First-principles data

sX-LDA gives Al4InP3Sb2(11-20) surface in R3m, #160 (8.2 Å thick film) an ionization energy of 5.51 eV.

r2SCAN+SOC gives the (010) surface of NbCuTe2 in P21/m (3.8 Å film) an ionization energy of 4.45 eV.

rev-vdW-DF2 gives a sheet of Sn4PtS10 in C2/m (2 layers) an ionization energy of 6.54 eV.

MVS predicts that a sheet of TiSn2S6 in R-3 (2 layers) (remark: doubtful: the cells may differ in a second way, such as a distortion that only some of them made, so their differences needn't come from the stated change) has an ionization energy of 7.40 eV.